bixbyite In2O3 (Ia-3, No. 206), Mo–O complex (Mo_In–O_i), charge 0, spin 1/2, on the In site with 6 O at a mean 2.19 Å, about C1 symmetry, nucleus: In with 6 O at 2.09 to 2.20 Å, 3.89 Å from the atom with the most spin
functional: r2SCAN on HSE06 geometries
remark: the isotropic part lacks core polarization
isotropic ¹¹⁵In hyperfine coupling a: 94.6 MHz
axial ¹¹⁵In hyperfine coupling b (A∥ = a + 2b): 2.30 MHz